DFT results

PBEsol ΔSCF on r2SCAN+rVV10 geometries predicts that a C atom (in a molecule with no bond to the surface; bonded to 3 F and C; one of 2 alike) of intact adsorbed hexafluoroacetylacetone (enol) on am-SiO2 with a surface OH concentration of 4.1 per nm² (surface coverage 0.69 nm⁻²) (remark: not checked against measurements; one small patch, and a learned potential made the glass; the surface is metastable, as it has a lower form) has a C 1s core-level shift relative to C bonded to 3 F and C in gas-phase Hhfac, averaged over 2 such atoms of -0.57 eV.

r2SCAN ΔSCF on r2SCAN+rVV10 geometries gives a C atom (bonded to 3 H and N; C-N 1.45 Å; one of 9 alike) of intact adsorbed Ta(NMe2)5 on fluorinated (-111) face of monoclinic-phase HfO2 carrying 18.3 fluorine atoms per square nanometer (surface coverage 0.76 nm⁻²) (remark: not checked against measurements; the surface is metastable, as it has a lower form; a bond of the surface opens) a C 1s binding energy shift with respect to C bonded to 3 H and N in gaseous pentakis(dimethylamido)tantalum of 2.89 eV, an initial-state part of the C 1s shift (relative to C bonded to 3 H and N in gaseous Ta(NMe2)5) of 3.50 eV and a final-state (screening) part of the C 1s shift (relative to C bonded to 3 H and N in gaseous Ta(NMe2)5) of -0.61 eV.